{"formula": "NiZr₄O₃(PO₄)(P₂O₇)₃", "sg": "P1, No. 1", "xc": "r²SCAN", "energy of formation [eV per atom]": -2.61}
{"formula": "Ba₄As₃ (100) surface", "sg": "I4̄3d, No. 220", "xc": "r²SCAN", "adsorption energy of whole H2 in r2SCAN [eV]": -0.10}